TaNbRh4Al6 (#139) by r2SCAN+rVV10+SOC → formation energy -0.86 eV/atom
Li4Ag4SeS3 (#8) by r2SCAN meta-GGA → mean electron effective mass 0.28 m_e
LiNaGa2S4 (#82) by r2SCAN meta-GGA → hole mass (harmonic mean over directions) 0.715 m_e, highest zone-centre vibration of the computed cell 365.4 cm⁻¹
Ag4Al3 (Immm), -2% biaxial strain in the (001) plane by HSE06 hybrid DFT → density of states within about 0.2 eV of the Fermi level 0.215 states/eV per atom, energy relative to the unstrained cell 5.896 meV/atom, mean in-plane stress, positive in tension -3.001 GPa
chalcopyrite copper indium disulfide (#122), P = 3 GPa by r2SCAN meta-GGA → lattice constant a 5.452 Å, lattice constant c 11.01 Å, density 4.922 g/cm³, mean distance to the nearest neighbour 2.325 Å, shortest distance from Cu to its first shell of neighbours 2.278 Å, longest distance from Cu to its first shell of neighbours 2.278 Å; vs lab value: CuInS2 (chalcopyrite, I-42d) at ambient pressure: a = 5.52, c = 11.06 Å; CuInS2 (tetragonal, I-42d) at ambient pressure: density 4.73 g/cm³
MgHgIn2F10 (#2) by DFT (PBEsol) → shear modulus (Hill average) 17.30 GPa, Young's modulus (Hill average) 44.32 GPa, Poisson's ratio (Hill average) 0.281, longitudinal speed of sound in a polycrystal 3.285 km/s, transverse speed of sound in a polycrystal 1.813 km/s
Hf2GaN (#194) by r2SCAN+SOC → volume 15.3 Å³/atom
NiCu2 (#164), +2.25% strain applied along the [11-20] axis by DFT (PBEsol) → lowest optical phonon at the zone centre (negative if imaginary) 107.2 cm⁻¹
MgZrTiO5 (#36), P = 2 GPa by r2SCAN meta-GGA → calculated smallest direct gap 3.842 eV
SrO (P63/mmc) by r2SCAN meta-GGA → density 5.056 g/cm³, mean distance to the nearest neighbour 2.575 Å, lattice constant a 3.555 Å, lattice constant c 6.219 Å, mean distance from the Sr site to its 6 nearest neighbours 2.575 Å; vs lab value: SrO (rock salt, Fm-3m): density 5.009 g/cm³ (298 K, X-ray density)
ScPdCuSn (#216) by PET-MAD-S 1.6 (machine-learned potential) → volume 16.8 Å³/atom
Hf3Si4C7 (#160) by DFT (PBEsol) → lowest optical phonon at the zone centre (negative if imaginary) -31.75 cm⁻¹
ordered Ti0.25Zr0.75 (#221) by DFT (PBEsol) → resistivity times mean free path, ρλ (in the basal plane) 5.931 10⁻¹⁶ Ω m², resistivity times mean free path, ρλ (along c) 5.948 10⁻¹⁶ Ω m²
Rb4TlBr5 (#79) by DFT (PBEsol) → density 4.028 g/cm³, mean distance to the nearest neighbour 3.347 Å, lattice constant a 10.72 Å, lattice constant c 6.779 Å, mean distance from Rb to its 6 nearest neighbours 3.403 Å
Cu3Co (#166) by HSE06 hybrid DFT → volume 12.2 Å³/atom
ordered ZnSe0.5Te0.5 (#122) by Stillinger-Weber (force field) → volume 25.6 Å³/atom